Computed values

[LDA] In₂Ga₃AlP₄Sb₂ (space group Cm) (remark: doubtful: it includes the strain energy of another functional's geometry): ΔH_mix relative to In₅AlP₄Sb₂ (Cm) and Ga₅AlP₄Sb₂ (Cm) = 7.931 meV/atom